First-principles data

Calculations on ordered InAs0.2Sb0.8 (No. 82) with DFT-r2SCAN yield a c44 of 30.05 GPa, an isotropic Poisson ratio (VRH) of 0.282, a Vickers hardness (empirical model) of 3.469 GPa, a polycrystalline longitudinal sound velocity of 3.685 km/s, a polycrystalline transverse sound velocity of 2.029 km/s and a Θ_D (elastic) of 208.2 K.

Calculations on Fe3Al2Sn (No. 164) with PET-OMat-S (machine-learned potential) yield a c44 of 73.54 GPa, an isotropic Poisson ratio (VRH) of 0.281, a polycrystalline longitudinal sound velocity of 5.997 km/s, a polycrystalline transverse sound velocity of 3.312 km/s and a Θ_D (elastic) of 467.7 K.

Calculations on AlSnSb (No. 164) with MACE-MPA-0 (machine-learned potential) yield a c44 of 7.99 GPa, an isotropic Poisson ratio (VRH) of 0.378, a Vickers hardness (empirical model) of 1.766 GPa, a polycrystalline longitudinal sound velocity of 3.612 km/s, a polycrystalline transverse sound velocity of 1.601 km/s and a Θ_D (elastic) of 168.7 K.

Calculations on Ag2LiSbSe4 (I-42m) with DFT-PBEsol yield a c44 of 16.08 GPa, an isotropic Poisson ratio (VRH) of 0.382, a polycrystalline longitudinal sound velocity of 3.158 km/s, a polycrystalline transverse sound velocity of 1.380 km/s and a Θ_D (elastic) of 155.9 K.

Calculations on Sr2ZrPd3Sb4 (No. 115) with MACE-MPA-0 (machine-learned potential) yield a c44 of 6.97 GPa, an isotropic Poisson ratio (VRH) of 0.405, a polycrystalline longitudinal sound velocity of 3.499 km/s, a polycrystalline transverse sound velocity of 1.396 km/s and a Θ_D (elastic) of 161.4 K.

Calculations on Sc2InO (R-3m) with MACE-MPA-0 (machine-learned potential) yield a c44 of 49.48 GPa, an isotropic Poisson ratio (VRH) of 0.278, a polycrystalline longitudinal sound velocity of 5.589 km/s, a polycrystalline transverse sound velocity of 3.099 km/s and a Θ_D (elastic) of 399.1 K.

Calculations on chalcopyrite AgAlSe2 with MACE-MPA-0 (machine-learned potential) yield a c44 of 19.34 GPa, an isotropic Poisson ratio (VRH) of 0.360, a polycrystalline longitudinal sound velocity of 3.864 km/s, a polycrystalline transverse sound velocity of 1.805 km/s and a Θ_D (elastic) of 205.9 K.

With EAM (force field), we obtain for Ni2Co4Al3 (No. 164) a c44 of 41.25 GPa, an isotropic Poisson ratio (VRH) of 0.357, a polycrystalline longitudinal sound velocity of 5.705 km/s, a polycrystalline transverse sound velocity of 2.692 km/s and a Θ_D (elastic) of 389.9 K.

With PET-OMat-S (machine-learned potential), we obtain for Cd2AuZn3 (No. 166) a c44 of 31.12 GPa, an isotropic Poisson ratio (VRH) of 0.379, a polycrystalline longitudinal sound velocity of 3.212 km/s, a polycrystalline transverse sound velocity of 1.418 km/s and a Θ_D (elastic) of 182.5 K.

With PET-MAD-S 1.6 (machine-learned potential), we obtain for Sr2PtZn (R3m) a c44 of 13.31 GPa, an isotropic Poisson ratio (VRH) of 0.305, a polycrystalline longitudinal sound velocity of 3.171 km/s, a polycrystalline transverse sound velocity of 1.680 km/s and a Θ_D (elastic) of 173.7 K.

Calculations on NbPt3 (Pm-3m) (on the lattice of NbIr3) with optB88-vdW yield a c44 of 121.8 GPa, an isotropic Poisson ratio (VRH) of 0.359, a polycrystalline longitudinal sound velocity of 5.058 km/s, a polycrystalline transverse sound velocity of 2.372 km/s and a Θ_D (elastic) of 321.4 K.

With PET-OMat-S (machine-learned potential), we obtain for ordered Mg0.5Cd0.25Zn0.25Se (No. 121) a c44 of 25.38 GPa, an isotropic Poisson ratio (VRH) of 0.328, a polycrystalline longitudinal sound velocity of 4.150 km/s, a polycrystalline transverse sound velocity of 2.102 km/s and a Θ_D (elastic) of 234.5 K.